| crystal | system | method | remark | result |
|---|---|---|---|---|
| pristine W(110) | reaction [C3H2N2]H* + MoCl5 → [C3H2N2]MoCl4* + HCl at a full inhibitor layer of imidazole (bound by imidazole → C3H3N2* + ½ H2; 6.1 per nm²), at a gas pressure of 10 Pa, in a 1.48 nm² simulation cell | transition-state theory on rev-vdW-DF2//r2SCAN+rVV10 | not checked against measurements; each molecule is taken to wait as the bound ion; from a constrained structure, not a true saddle; the adsorbed precursor is ionized, so this holds only at about one per cell; with estimated vibrations | Arrhenius activation energy of the reaction from the adsorbed state at 400 °C 2.30 eV; log10[k(400 °C)/s⁻¹] for the adsorbed precursor state reacting -5.8 |
| bare Cu(111) | reaction CoCp(CO)2 → Co(C5H5)(CO)* + CO* (CoCp(CO)2 = dicarbonyl(cyclopentadienyl)cobalt) at a full inhibitor layer of acetylacetone (enol) (bound by Hacac → C5H7O2* + ½ H2; 2.7 per nm²), less one molecule per cell,, 1.48 nm² cell, gas at 10 Pa | transition-state theory on optB88-vdW//r2SCAN+rVV10 | not checked against measurements; an unconfirmed saddle; the inhibitors move aside, over an unknown barrier; with estimated vibrations | Arrhenius activation energy of the reaction from the adsorbed state at 250 °C 0.32 eV; log10[k(250 °C)/s⁻¹] for the adsorbed precursor state reacting 10.0; log10(k_−1/s⁻¹) for the reverse step at 250 °C 9.7; log10(r_fwd / s⁻¹) per site at 250 °C, reverse reaction neglected 4.2 |
| bare TiN(100) | reaction [C4H9S]* + AlHMe2 → Me* + [C4H9S]AlHMe (AlHMe2 = hydridodimethylaluminium) at a full inhibitor layer of butanethiol (bound by BuSH → C4H9S* + ½ H2; 5.6 per nm²), 1.78 nm² cell, gas at 10 Pa | transition-state theory on optB88-vdW//r2SCAN+rVV10 | not checked against measurements; from a constrained structure, not a true saddle; its electronic state is in doubt; other bonds change too; the reference layer relaxed to a lower form; the top may be a constrained point on the way into the layer; with estimated vibrations | Arrhenius activation energy of the reaction from the adsorbed state at 250 °C 1.29 eV; log10[k(250 °C)/s⁻¹] for the adsorbed precursor state reacting -0.4 |
| a-HfO₂ (6.7 OH/nm²) | reaction C11H19O2* + H2O → Hthd + OH* at a full inhibitor layer of 2,2,6,6-tetramethyl-3,5-heptanedione (enol) (bound by Hthd + OH* → C11H19O2* + H2O; 1.7 per nm²), at a gas pressure of 10 Pa, in a 1.19 nm² simulation cell | transition-state theory on rev-vdW-DF2//r2SCAN+rVV10 | r2SCAN+rVV10 missed its lab check on layers' densities and losses; crowded by its periodic images; one patch of a glass that a learned potential made | Arrhenius activation energy of the reaction from the adsorbed state at 250 °C 1.84 eV; log10[k(250 °C)/s⁻¹] for the adsorbed precursor state reacting -4.6; log10(k_−1/s⁻¹) for the reverse step at 250 °C 12.3; log10 of the reaction probability per impingement at T = 250 °C -12.6 |
| α-cristobalite SiO₂(101) slab terminated by single silanols at a coverage of 4.9 nm⁻² | reaction Ru(tmm)(CO)3 → Ru(tmm)(CO)2* + CO (Ru(tmm)(CO)3 = tricarbonyl(trimethylenemethane)ruthenium), at a gas pressure of 10 Pa, in a 1.63 nm² simulation cell | transition-state theory on HSE06-D3(BJ)//r2SCAN+rVV10 | r2SCAN+rVV10 missed its lab check on sticking probabilities; a lower path may exist | Arrhenius activation energy of the reaction from the adsorbed state at 250 °C 1.71 eV; log10[k(250 °C)/s⁻¹] for the adsorbed precursor state reacting -3.7; log10(k_−1/s⁻¹) for the reverse step at 250 °C 9.6; log10 of the reaction probability per impingement at T = 250 °C -15.2 |
| pristine Ru(0001) | reaction Ru(EtCp)2 → C14H17Ru* + H* (by C-H scission; Ru(EtCp)2 = bis(ethylcyclopentadienyl)ruthenium) at a full inhibitor layer of butylsilane (bound by SiH3(nBu) → SiC4H10* + H2; 6.3 per nm²), less one molecule per cell,, at a gas pressure of 10 Pa, in a 1.57 nm² simulation cell | transition-state theory on r2SCAN+rVV10 | not checked against measurements; from a constrained structure, not a true saddle; the reference layer relaxed to a lower form; with estimated vibrations | Arrhenius activation energy of the reaction from the adsorbed state at 250 °C 4.48 eV; log10 of the first-order pre-exponential factor for reaction of the adsorbed species in s⁻¹ at 250 °C 12.8; log10[k(250 °C)/s⁻¹] for the adsorbed precursor state reacting -30.3; log10 of the reaction probability per impingement at T = 250 °C -43.5 |
| amorphous Si₃N₄, surface groups: 4.3 NH₂/nm² + 4.3 NH/nm² | reaction [C8H17O3P]H* + HfCl4 → [C8H17O3P]HfCl3* + HCl at a full inhibitor layer of octylphosphonic acid (bound by OctPO3H2 + NH2* → PC8H18O3* + NH3; 4.3 per nm²), at a gas pressure of 10 Pa, in a 1.16 nm² simulation cell | transition-state theory on HSE06-D3(BJ)//r2SCAN+rVV10 | not checked against measurements; from a constrained structure, not a true saddle; its edge-sharing tetrahedra may be unusually reactive; one patch of a glass that a learned potential made; the slab has a lower form; the top may be a constrained point on the way into the layer; with estimated vibrations | Arrhenius activation energy of the reaction from the adsorbed state at 250 °C 1.48 eV; log10[k(250 °C)/s⁻¹] for the adsorbed precursor state reacting -3.1; log10 of the reaction probability per impingement at T = 250 °C -16.0 |
| hydroxylated (0001) face of hexagonal La₂O₃ at an areal OH density of 10.0 nm⁻² | reaction [C6H6N]* + Ru(EtCp)2 → EtCp* + [C6H6N]Ru(EtCp) (Ru(EtCp)2 = bis(ethylcyclopentadienyl)ruthenium) at a full inhibitor layer of aniline (bound by aniline + OH* → C6H6N* + H2O; 3.3 per nm²), at a gas pressure of 10 Pa, in a 1.20 nm² simulation cell | transition-state theory on HSE06-D3(BJ)//r2SCAN+rVV10 | not checked against measurements; from a constrained structure, not a true saddle; the slab has a lower form; the surface has many forms, and lower ones may exist; with estimated vibrations | Arrhenius activation energy of the reaction from the adsorbed state at 250 °C 5.94 eV; log10[k(250 °C)/s⁻¹] for the adsorbed precursor state reacting -44.4; log10 of the reaction probability per impingement at T = 250 °C -55.5 |
| bare Mo(110) | reaction InCp → C5H4In* + H* (by C-H scission; InCp = (cyclopentadienyl)indium) at a full inhibitor layer of (dimethylamino)trimethylsilane (bound by SiMe3(NMe2) → SiC5H14N* + ½ H2; 2.0 per nm²), 1.54 nm² cell, gas at 10 Pa | transition-state theory on r2SCAN+rVV10 | not checked against measurements; a higher saddle may lie on the way; from a constrained structure, not a true saddle; the inhibitors move aside, over an unknown barrier; the top may be a constrained point on the way into the layer; with estimated vibrations | Arrhenius activation energy of the reaction from the adsorbed state at 250 °C 0.42 eV; log10 of the first-order pre-exponential factor for reaction of the adsorbed species in s⁻¹ at 250 °C 12.1; log10[k(250 °C)/s⁻¹] for the adsorbed precursor state reacting 8.1; log10(k_−1/s⁻¹) for the reverse step at 250 °C -7.2; log10 of the reaction probability per impingement at T = 250 °C -5.1 |
| θ-TaN(0001) bearing a full NH overlayer in the N sites of the following layer | reaction N-H* + Ru(EtCp)2 → N-Ru(EtCp)* + EtCpH (Ru(EtCp)2 = bis(ethylcyclopentadienyl)ruthenium), at a gas pressure of 10 Pa, in a 0.89 nm² simulation cell | transition-state theory on r2SCAN+rVV10 | this method missed its lab check on sticking probabilities; a structure isn't fully relaxed; crowded by its periodic images | Arrhenius activation energy of the reaction from the adsorbed state at 250 °C 3.35 eV; log10 of the first-order pre-exponential factor for reaction of the adsorbed species in s⁻¹ at 250 °C 13.8; log10[k(250 °C)/s⁻¹] for the adsorbed precursor state reacting -18.5; log10 of the reaction probability per impingement at T = 250 °C -26.9 |
| hydroxylated wurtzite ZnO(0001), with 5.6 bridging OH per nm² | reaction Hf(NMe2)4 → Hf(NMe2)3* + NMe2* (Hf(NMe2)4 = tetrakis(dimethylamido)hafnium) at a full inhibitor layer of (dimethylamino)trimethylsilane (bound by SiMe3(NMe2) + H* → SiC3H9* + C2H7N; 2.8 per nm²), 1.44 nm² cell, gas at 10 Pa | transition-state theory on rev-vdW-DF2//r2SCAN+rVV10 | not checked against measurements; an unconfirmed saddle; the polar slab has an unscreened field; with estimated vibrations | Arrhenius activation energy of the reaction from the adsorbed state at 250 °C 2.69 eV; log10[k(250 °C)/s⁻¹] for the adsorbed precursor state reacting -18.3; log10(r_fwd / s⁻¹) per site at 250 °C, reverse reaction neglected -29.6 |
| a-Al₂O₃ (7.2 OH/nm²) | reaction O-[C6H12BO2]* + MoO2Cl2 → O-MoO2Cl* + [C6H12BO2]Cl at a full inhibitor layer of pinacolborane (bound by HBpin + H* → BC6H12O2* + H2; 2.7 per nm²), at a gas pressure of 10 Pa, in a 1.11 nm² simulation cell | transition-state theory on ωB97M-V//r2SCAN+rVV10 | not checked against measurements; an unconfirmed saddle; one patch of a glass that a learned potential made; the slab has a lower form; with estimated vibrations | Arrhenius activation energy of the reaction from the adsorbed state at 400 °C 0.79 eV; log10[k(400 °C)/s⁻¹] for the adsorbed precursor state reacting 5.7; log10(k_−1/s⁻¹) for the reverse step at 400 °C 10.9; log10 of the reaction probability per impingement at T = 400 °C -6.8 |
| model of the native oxide film on cobalt, wurtzite CoO(0001) with bridging OH at a surface density of 5.7 nm⁻² | reaction O-H* + Hf(NMe2)4 → O-Hf(NMe2)3* + HNMe2 (Hf(NMe2)4 = tetrakis(dimethylamido)hafnium) at a full inhibitor layer of bis(dimethylamino)dimethylsilane (bound by SiMe2(NMe2)2 + H* → SiC4H12N* + C2H7N; 2.8 per nm²), less one molecule per cell,, at a gas pressure of 10 Pa, in a 1.40 nm² simulation cell | transition-state theory on rev-vdW-DF2//r2SCAN+rVV10 | not checked against measurements; from a constrained structure, not a true saddle; this method nearly closes the oxide's gap; with estimated vibrations | Arrhenius activation energy of the reaction from the adsorbed state at 250 °C 0.67 eV; log10[k(250 °C)/s⁻¹] for the adsorbed precursor state reacting 3.4; log10(k_−1/s⁻¹) for the reverse step at 250 °C 11.0; log10 of the reaction probability per impingement at T = 250 °C -9.9 |